{"compound": "Cd4ZnHgS4Se2", "space_group": "Cm", "method": "GGA-PBEsol", "calculated band gap [eV]": 0.68}
{"compound": "(100) CdHg2Zn2Te5 surface", "space_group": "I-4m2", "system": "slab thickness = 4.5 Å", "method": "HSE", "calculated band gap [eV]": 2.24}
{"compound": "Hf2ZrS3Se3", "space_group": "P31m", "system": "2D slab, 2-layer slab", "method": "HSEsol+SOC", "calculated band gap [eV]": 1.21}
{"compound": "CaAl2Si2-type BaMg2As2", "space_group": "P-3m1", "method": "BLYP", "calculated band gap [eV]": 1.26}
{"compound": "(110) Mg2Sc3Cu surface", "space_group": "P4/mmm", "system": "slab thickness = 4.6 Å", "method": "GGA-PBEsol", "calculated band gap [eV]": 0.00}
{"compound": "zirconium nitride iodide (ZrNI)", "space_group": "P4/nmm", "method": "rev-vdW-DF2", "calculated band gap [eV]": 1.72}
{"compound": "ZrTiAg", "space_group": "P4/nmm", "system": "(100) surface, 10.4 Å film", "method": "LDA", "calculated band gap [eV]": 0.00}
{"compound": "Ta2AlO6", "space_group": "P42/mnm", "system": "(100) surface, 9.3 Å film", "method": "HSE03", "calculated band gap [eV]": 1.52}
{"compound": "Rb2TeSe2", "space_group": "Cmc21", "system": "(110) surface, 19.0 Å film", "method": "LDA", "calculated band gap [eV]": 0.88}
{"compound": "calcium peroxide (CaO2)", "space_group": "Pna21", "system": "(100) face, slab thickness = 14.0 Å", "method": "HSEsol", "calculated band gap [eV]": 3.89}
{"compound": "SrEu3Mg4Bi8", "space_group": "Amm2", "method": "GGA-PBEsol", "calculated band gap [eV]": 0.00}
{"compound": "(001) Zr4CuSe4S4 surface", "space_group": "F-43m", "system": "slab thickness = 10.4 Å", "method": "HSEsol", "calculated band gap [eV]": 0.00}
{"compound": "scandium(III) telluride (Sc2Te3)", "space_group": "R-3", "system": "(11-20) face, slab thickness = 10.6 Å", "method": "GGA-PBEsol", "calculated band gap [eV]": 0.41}
{"compound": "aluminium niobate (AlNbO4)", "space_group": "P21212", "method": "HSE", "calculated band gap [eV]": 3.87}
{"compound": "SnPtO4", "space_group": "C2/m", "system": "sheet, 1 layer", "method": "sX-LDA", "calculated band gap [eV]": 3.70}
{"compound": "TiTa2Ru4Al", "space_group": "R-3m", "system": "(11-20) surface, 4.3 Å film", "method": "HSE", "calculated band gap [eV]": 0.00}
{"compound": "MgAl2Te4", "space_group": "C2", "method": "B3PW91", "calculated band gap [eV]": 3.43}
{"compound": "(11-20) Pb3SnS3Se surface", "space_group": "R3m", "system": "slab thickness = 10.4 Å", "method": "HSE", "remark": "doubtful: the cell's symmetry or starting geometry may have kept it from a lower structure", "calculated band gap [eV]": 1.17}
{"compound": "(110) Ti4CO surface", "space_group": "I41md", "system": "slab thickness = 9.9 Å", "method": "HSE", "calculated band gap [eV]": 0.00}
{"compound": "HfTi3Bi2P2", "space_group": "P3m1", "method": "r²SCAN", "calculated band gap [eV]": 0.00}
{"compound": "(001) SnGe2 surface", "space_group": "Imma", "system": "hydrogen-terminated film, 6.0 Å thick", "method": "HSEsol", "calculated band gap [eV]": 1.36}
{"compound": "YbPt2B", "space_group": "P6222", "system": "(11-20) surface, 3.6 Å film", "method": "HSE", "calculated band gap [eV]": 0.00}
{"compound": "Lu5ScIrO12", "space_group": "P1", "method": "HSE", "calculated band gap [eV]": 2.02}
{"compound": "ZrRhCuSi2", "space_group": "I-4m2", "method": "HISS", "calculated band gap [eV]": 0.00}
{"compound": "(100) HfRhAl surface", "space_group": "Pnma", "system": "slab thickness = 12.6 Å", "method": "vdW-DF3-opt1", "calculated band gap [eV]": 0.00}
{"compound": "CsLiHgSe2", "space_group": "I-4m2", "method": "HSE", "calculated band gap [eV]": 1.77}
{"compound": "barium diselenite (BaSe2O5)", "space_group": "C2/c", "system": "2D slab, 2-layer slab", "method": "HSE06+D3", "calculated band gap [eV]": 4.70}
{"compound": "(100) Cs2CaI4 surface", "space_group": "I4/mmm", "system": "slab thickness = 6.0 Å", "method": "HISS", "calculated band gap [eV]": 5.19}
{"compound": "Li2PdI6", "space_group": "P-31m", "system": "2D slab, layer count 1", "method": "mBEEF", "calculated band gap [eV]": 1.20}
{"compound": "(100) YbAu3 surface", "space_group": "Pmmn", "system": "slab thickness = 4.9 Å", "method": "HSE", "calculated band gap [eV]": 0.00}
{"compound": "(110) HfPd2Au surface", "space_group": "P4/mmm", "system": "slab thickness = 7.3 Å", "method": "r²SCAN", "calculated band gap [eV]": 0.00}
{"compound": "FePdNi3", "space_group": "P-1", "method": "r²SCAN", "calculated band gap [eV]": 0.00}